Calculated properties

compound & symmetry & theory & net moment [μB/atom] \\
\hline
PaBi$_3$Sr$_4$O$_{12}$ & P$\bar{1}$, no. 2 & DFT (r2SCAN) & 0.00 \\
omeiite (OsAs$_2$) & - & DFT (r2SCAN) & 0.00 \\
TaOBr$_3$ & I4/mmm, no. 139 & DFT (r2SCAN) & 0.00 \\
CsAsTeO$_6$ & P312, no. 149 & DFT (r2SCAN) & 0.00 \\